Simulation summary

HSE06 hybrid DFT gives the Cu–N complex (Cu_i–N_O) in monoclinic hafnia (charge +1, spin 1/2, on the O site with 3 Hf at a mean 2.08 Å, about C1 symmetry, nucleus: O with 1 Cu at 1.94 Å and 3 Hf at 2.13 to 2.19 Å, 1.94 Å from the atom with the most spin) a ¹⁷O principal hyperfine coupling constant (smallest in magnitude) of -12.9 MHz, a principal component of A(¹⁷O) with the second-largest magnitude of -13.0 MHz, a ¹⁷O HFC principal value Aii (greatest in magnitude) of -47.5 MHz and a core contribution to the ¹⁷O Fermi contact term of 8.95 MHz.
HSE06 hybrid DFT gives a Be-on-Zr substitution (BeZr) in monoclinic zirconium dioxide (P21/c) (charge -1, spin 1/2, about C1 symmetry, nucleus: O with 3 Zr at 2.10 to 2.20 Å and 1 O at 2.19 Å, 2.19 Å from the atom with the most spin) (remark: this charge is never the stable one) a ¹⁷O principal hyperfine coupling constant (smallest in magnitude) of -2.84 MHz, a principal component of A(¹⁷O) with the second-largest magnitude of -3.67 MHz, a ¹⁷O HFC principal value Aii (greatest in magnitude) of -160 MHz and a core contribution to the ¹⁷O Fermi contact term of 45.1 MHz.
HSE06 hybrid DFT gives Pt on Ti's site in rutile TiO2 (P42/mnm) (charge +2, spin 1, about C1 symmetry, nucleus: O with 3 Ti at 1.91 to 2.00 Å, 2.76 Å from the atom with the most spin) a ¹⁷O principal hyperfine coupling constant (smallest in magnitude) of -0.14 MHz, a principal component of A(¹⁷O) with the second-largest magnitude of -1.02 MHz, a ¹⁷O HFC principal value Aii (greatest in magnitude) of -5.69 MHz and a core contribution to the ¹⁷O Fermi contact term of 1.65 MHz.
HSE06 hybrid DFT gives La on Hf's site in HfSiO4 (I41/amd) (charge 0, spin 1/2, about C1 symmetry, nucleus: O with 1 Si at 1.59 Å, 1 Hf at 2.11 Å and 1 La at 2.45 Å, 2.41 Å from the atom with the most spin) (remark: the defect's images may have set the spin's place) a ¹⁷O principal hyperfine coupling constant (smallest in magnitude) of 10.6 MHz, a principal component of A(¹⁷O) with the second-largest magnitude of 10.8 MHz, a ¹⁷O HFC principal value Aii (greatest in magnitude) of -37.1 MHz and a core contribution to the ¹⁷O Fermi contact term of 13.3 MHz.
HSE06 hybrid DFT gives the H–Si complex (H_i–Si_Al) in θ-aluminum oxide (C2/m) (charge +1, spin 1/2, on the Al site with 4 O at a mean 1.77 Å, about C1 symmetry, nucleus: O with 1 Si at 1.66 Å and 2 Al at 1.81 to 1.91 Å, 2.47 Å from the atom with the most spin) (remark: this charge is never the stable one) a ¹⁷O principal hyperfine coupling constant (smallest in magnitude) of -31.7 MHz, a principal component of A(¹⁷O) with the second-largest magnitude of -31.9 MHz, a ¹⁷O HFC principal value Aii (greatest in magnitude) of -57.4 MHz and a core contribution to the ¹⁷O Fermi contact term of 6.09 MHz.
HSE06 hybrid DFT predicts that the O–S complex (O_i–S_O) in alpha-quartz silicon dioxide (P3221) (charge -1, spin 1/2, about C1 symmetry, nucleus: O with 2 Si at 1.62 Å, 2.77 Å from the atom with the most spin) (remark: this charge is never the stable one) has a ¹⁷O principal hyperfine coupling constant (smallest in magnitude) of -5.57 MHz, a principal component of A(¹⁷O) with the second-largest magnitude of -5.73 MHz, a ¹⁷O HFC principal value Aii (greatest in magnitude) of -14.5 MHz and a core contribution to the ¹⁷O Fermi contact term of 1.98 MHz.
HSE06 hybrid DFT predicts that a Mn-on-Ti substitution (MnTi) in tetragonal STO (charge -1, spin 2, about C1 symmetry, nucleus: O with 1 Ti at 1.93 Å, 1 Mn at 1.95 Å and 4 Sr at 2.62 to 2.87 Å, 1.95 Å from the atom with the most spin) (remark: some of the distortion may be the host's own) has a ¹⁷O principal hyperfine coupling constant (smallest in magnitude) of -0.63 MHz, a principal component of A(¹⁷O) with the second-largest magnitude of -3.04 MHz, a ¹⁷O HFC principal value Aii (greatest in magnitude) of -3.81 MHz and a core contribution to the ¹⁷O Fermi contact term of 0.34 MHz.
HSE06 hybrid DFT predicts that B on Mg's site next to Ti on Mg's site in MgO (Fm-3m) (charge +2, spin 1/2, about C1 symmetry, nucleus: O with 1 Ti at 2.01 Å and 4 Mg at 2.02 to 2.11 Å, 2.01 Å from the atom with the most spin) has a ¹⁷O principal hyperfine coupling constant (smallest in magnitude) of -4.47 MHz, a principal component of A(¹⁷O) with the second-largest magnitude of 5.06 MHz, a ¹⁷O HFC principal value Aii (greatest in magnitude) of 6.29 MHz and a core contribution to the ¹⁷O Fermi contact term of 0.99 MHz.
HSE06 hybrid DFT gives the P–Al complex (PGe–AlGe) in alpha-quartz germania (P3121) (charge +1, spin 1/2, about C1 symmetry, nucleus: O with 1 Al at 1.71 Å and 1 Ge at 1.73 Å, 2.7 Å from the atom with the most spin) (remark: HSE06, which gave the structure, may spread the hole too far) a ¹⁷O principal hyperfine coupling constant (smallest in magnitude) of 4.41 MHz, a principal component of A(¹⁷O) with the second-largest magnitude of 4.52 MHz, a ¹⁷O HFC principal value Aii (greatest in magnitude) of -50.8 MHz and a core contribution to the ¹⁷O Fermi contact term of 15.5 MHz.
HSE06 hybrid DFT gives the N–Al complex (NO–AlSi) in zircon (ZrSiO4) (charge +3, spin 1/2, about C1 symmetry, nucleus: O with 1 Si at 1.63 Å and 2 Zr at 2.12 to 2.34 Å, 2.86 Å from the atom with the most spin) a ¹⁷O principal hyperfine coupling constant (smallest in magnitude) of -2.06 MHz, a principal component of A(¹⁷O) with the second-largest magnitude of -2.09 MHz, a ¹⁷O HFC principal value Aii (greatest in magnitude) of -7.54 MHz and a core contribution to the ¹⁷O Fermi contact term of 1.19 MHz.
HSE06 hybrid DFT gives the Fe–F complex (FeGa–FO) in beta-gallium(III) oxide (charge +1, spin 5/2, on the O site with 3 Ga at a mean 1.91 Å and the Ga site with 6 O at a mean 2.00 Å, about C1 symmetry, nucleus: O with 3 Ga at 1.89 to 2.05 Å and 1 Fe at 2.10 Å, 2.1 Å from the atom with the most spin) a ¹⁷O principal hyperfine coupling constant (smallest in magnitude) of -6.56 MHz, a principal component of A(¹⁷O) with the second-largest magnitude of -7.10 MHz, a ¹⁷O HFC principal value Aii (greatest in magnitude) of -14.1 MHz and a core contribution to the ¹⁷O Fermi contact term of 1.92 MHz.
HSE06 hybrid DFT predicts that the H–Y complex (H_i–Y_Zr) in HfZrO4 (HZO) (Pc) (polar orthorhombic phase, Hf and Zr in alternate (001) planes, charge -1, spin 1/2, about C1 symmetry, nucleus: O with 1 H at 1.01 Å, 2 Hf at 2.11 to 2.25 Å and 1 Y at 2.36 Å, 3.32 Å from the atom with the most spin) (remark: this charge is never the stable one) has a ¹⁷O principal hyperfine coupling constant (smallest in magnitude) of -71.5 MHz, a principal component of A(¹⁷O) with the second-largest magnitude of -71.8 MHz, a ¹⁷O HFC principal value Aii (greatest in magnitude) of -106 MHz and a core contribution to the ¹⁷O Fermi contact term of 8.26 MHz.
HSE06 hybrid DFT predicts that Ir on In's site in bixbyite In2O3 (Ia-3) (charge +1, spin 1/2, on the In site with 6 O at a mean 2.18 Å, about Ci symmetry, nucleus: O with 1 Ir at 2.00 Å and 3 In at 2.22 to 2.29 Å, 2.0 Å from the atom with the most spin, mean of 2 alike) has a ¹⁷O principal hyperfine coupling constant (smallest in magnitude) of 4.45 MHz, a principal component of A(¹⁷O) with the second-largest magnitude of 6.91 MHz, a ¹⁷O HFC principal value Aii (greatest in magnitude) of -25.1 MHz and a core contribution to the ¹⁷O Fermi contact term of 6.94 MHz.
HSE06 hybrid DFT gives Li on Zn's site next to interstitial F in InGaZnO4 (P2/m) (Ga and Zn ordered in rows, charge +1, spin 3/2, about C1 symmetry, nucleus: O with 2 Ga at 1.83 to 2.05 Å and 1 Zn at 2.21 Å, with the most spin) a ¹⁷O principal hyperfine coupling constant (smallest in magnitude) of 17.9 MHz, a principal component of A(¹⁷O) with the second-largest magnitude of 18.0 MHz, a ¹⁷O HFC principal value Aii (greatest in magnitude) of -84.4 MHz and a core contribution to the ¹⁷O Fermi contact term of 29.4 MHz.
HSE06 hybrid DFT gives Si on La's site next to Sr on La's site in hexagonal La2O3 (P-3m1) (charge +1, spin 1/2, about C1 symmetry, nucleus: O with 5 La at 2.61 to 2.81 Å and 3 O at 2.80 to 2.98 Å, with the most spin) (remark: a lower, rearranged state exists) a ¹⁷O principal hyperfine coupling constant (smallest in magnitude) of 81.6 MHz, a principal component of A(¹⁷O) with the second-largest magnitude of 82.2 MHz, a ¹⁷O HFC principal value Aii (greatest in magnitude) of -295 MHz and a core contribution to the ¹⁷O Fermi contact term of 108 MHz.
HSE06 hybrid DFT gives the H–vacancy complex (H_i–v_Y) in cubic yttria (Ia-3) (charge -1, spin 1/2, on the Y site with 6 O at a mean 2.28 Å, about C1 symmetry, nucleus: O with 3 Y at 2.15 to 2.19 Å, 3.25 Å from the atom with the most spin, mean of 2 alike) (remark: this charge is never the stable one) a ¹⁷O principal hyperfine coupling constant (smallest in magnitude) of 0.48 MHz, a principal component of A(¹⁷O) with the second-largest magnitude of 0.68 MHz, a ¹⁷O HFC principal value Aii (greatest in magnitude) of -9.62 MHz and a core contribution to the ¹⁷O Fermi contact term of 2.83 MHz.